Simulation summary

Task: estimate the PBEsol result for the (11-20) facet of CsNaPH in No. 156 (d_slab = 15.2 Å).
Answer: surface energy 0.3 J/m²

Task: estimate the r2SCAN+D3(BJ) result for the (010) surface of InAl3P2As2 in Cm (8.0 Å film).
Answer: surface energy 1.0 J/m²

Task: estimate the vdW-DF3-opt1 result for the (10-10) facet of La2Cu3Al in No. 194 (d_slab = 14.4 Å) (remark: doubtful: it includes the strain energy of another functional's geometry).
Answer: surface energy 1.2 J/m²

Task: estimate the LDA result for the (110) facet of SnPo in No. 216 (d_slab = 10.2 Å) (remark: doubtful: the cells may differ in a second way, such as a distortion that only some of them made, so their differences needn't come from the stated change).
Answer: surface energy 0.1 J/m²

Task: estimate the PBEsol result for the (001) facet of IrPdSi2 in No. 11 (d_slab = 12.1 Å).
Answer: surface energy 2.1 J/m²

Q: What does r2SCAN give for the (11-20) facet of La2IrAg in No. 166 (d_slab = 4.2 Å)?
A: The surface energy is 0.9 J/m².

Task: estimate the r2SCAN result for the (100) facet of Ca2Pd2Bi in No. 127 (d_slab = 7.8 Å).
Answer: surface energy 0.8 J/m²

Task: estimate the r2SCAN result for the (001) facet of CaNi4Si2 in No. 136 (d_slab = 3.6 Å).
Answer: surface energy 1.8 J/m²

Q: What does PET-MAD-S 1.6 (machine-learned potential) give for the (110) facet of Ag7Cu3 in No. 123 (d_slab = 8.1 Å)?
A: The surface energy is 1.1 J/m².

Task: estimate the SevenNet-0 (machine-learned potential) result for the (001) facet of Mg2Au9 in No. 12 (d_slab = 12.4 Å).
Answer: surface energy 0.8 J/m²

Task: estimate the HSE06 result for the (110) facet of RuH in No. 225 (d_slab = 9.8 Å) (remark: doubtful: it includes the strain energy of another functional's geometry).
Answer: surface energy 2.6 J/m²

Q: What does MACE-MPA-0 (machine-learned potential) give for the (110) facet of YZrZn2 in No. 123 (d_slab = 7.2 Å)?
A: The surface energy is 1.1 J/m².

Task: estimate the HSE06 result for the (100) facet of SrNbNO2 in No. 108 (d_slab = 5.5 Å).
Answer: surface energy 1.0 J/m²

Task: estimate the PBEsol result for the (010) facet of CaZr5N6 in No. 12 (d_slab = 4.9 Å).
Answer: surface energy 3.4 J/m²

Task: estimate the PBEsol result for the (010) facet of Hf2TiCrC4 in No. 12 (d_slab = 4.7 Å).
Answer: surface energy 3.4 J/m²

Q: What does r2SCAN give for the (100) facet of Cs2GeCl5Br in No. 107 (d_slab = 7.3 Å)?
A: The surface energy is 0.1 J/m².

Q: What does optB88-vdW give for the (010) surface of La3In2Ga2 in C2/m (10.4 Å film) (remark: doubtful: it includes the strain energy of another functional's geometry)?
A: The surface energy is 1.0 J/m².

Q: What does LDA give for the (11-20) facet of PtNi2Si4 in No. 166 (d_slab = 3.7 Å) (remark: doubtful: it includes the strain energy of another functional's geometry)?
A: The surface energy is 1.9 J/m².

Task: estimate the PBEsol result for the (11-20) facet of BaCaIrGa in No. 160 (d_slab = 4.3 Å).
Answer: surface energy 0.6 J/m²

Task: estimate the r2SCAN-L result for the (100) facet of PdF4 in No. 43 (d_slab = 6.9 Å) (remark: doubtful: it includes the strain energy of another functional's geometry).
Answer: surface energy 1.0 J/m²

Q: What does r2SCAN give for the (010) facet of Ca2N2S in No. 15 (d_slab = 7.7 Å)?
A: The surface energy is 0.8 J/m².

Task: estimate the LDA (VWN) result for the (110) facet of TaMo2 in No. 123 (d_slab = 4.5 Å) (remark: doubtful: it includes the strain energy of another functional's geometry).
Answer: surface energy 3.1 J/m²

Task: estimate the PET-MAD-S 1.6 (machine-learned potential) result for the (100) surface of K2CuNbSe4 in Fddd (4.3 Å film).
Answer: surface energy 0.9 J/m²

Task: estimate the PET-OMAD-S (machine-learned potential) result for the (0001) facet of BiAs3 in No. 166 (d_slab = 3.7 Å).
Answer: surface energy 0.2 J/m²